1. LuO(OH) [P-421m]: DFT-HSE06 enthalpy of formation -2.7 eV/atom